two-dimensional GeS monolayer with the SnS-type lattice, at +1% biaxial strain, uniform polarization reversal at fixed lattice
functional: r²SCAN+rVV10
remark: not checked against measurements
polarization switching barrier: 619.11 meV per 4-atom cell

two-dimensional GeSe monolayer with the SnS-type lattice, at +4% strain along the zigzag axis with the other axis held, uniform polarization reversal at fixed lattice
functional: PBEsol
remark: not checked against measurements
polarization switching barrier: 2.06 meV per 4-atom cell